First-principles data

alpha-cristobalite SiO2 (101) surface carrying 4.9 × 10¹⁴ single silanols/cm², band of the O-H stretch of weakly hydrogen-bonded OH bonded to Si (the higher in wavenumber of 2 such; 2 modes per cell) at the reacting site after the step Sn-O-H* + HfCl4 → Sn-O-HfCl3* + HCl (earlier: SnCl4 binds at O-H and loses Cl as HCl, then H2O replaces the grafted group's Cl with OH, releasing HCl (three times)), cell covering 1.6 square nanometres by r2SCAN+rVV10 (remark: such values missed their lab check in r2SCAN+rVV10; the product may have lower forms) => lowest harmonic frequency in the band 3749 cm-1, upper end of the band's harmonic frequency range 3775 cm-1
bare Si(100), with buckled dimers (p(2×2)), band of the antisymmetric C-H stretch of CH3 bonded to N (the higher in wavenumber of 2 such; 9 modes per cell) at the reacting site after the step HfCp(NMe2)3 → Hf(C5H5)(NMe2)2* + NMe2*, 1.2 nm² cell by r2SCAN+rVV10 (remark: the product may have lower forms) => lowest harmonic frequency in the band 3011 cm-1, upper end of the band's harmonic frequency range 3110 cm-1, harmonic vibrational frequency for an electric field normal to the surface 3041 cm-1, harmonic vibrational frequency (E ∥ surface) 3054 cm-1